{"compound": "a free-standing (0001) film of 6 cation layers cut from hexagonal (P-3m1) La2O3", "system": "indexed on a 3.9 × 3.9 × 6.1 Å cell, 2×2 cell, bare, doped with 1 Sc for La per 53 Å² cell, dopants in the outermost cation layer", "method": "LDA on r2SCAN+rVV10 geometries", "remark": "not checked against measurements; includes a lasting rearrangement of the host", "solution energy (taking up bixbyite Sc2O3 and giving off hexagonal La2O3) [eV per Sc]": 0.961, "ΔE_vac(doped) − ΔE_vac(undoped) with ΔE_vac taken as dopant-side face minus far face [eV]": -1.51}
{"compound": "freestanding Hf₀.₅Zr₀.₅O₂ membrane with (001) faces and 6 cation layers, derived from the monoclinic P21/c polymorph", "system": "Hf and Zr in alternate planes, 2×1 cell, bare, doped with 2 Sc for Hf and 1 O vacancy per 53 Å² cell, dopants in the outermost cation layer at the face with the lower vacuum level before doping", "method": "one-shot HSE06 on r2SCAN+rVV10 orbitals and geometries", "remark": "not checked against measurements", "ΔE_sol for host + bixbyite Sc₂O₃ → Sc-doped host + monoclinic HfO₂ [eV per Sc]": -0.118}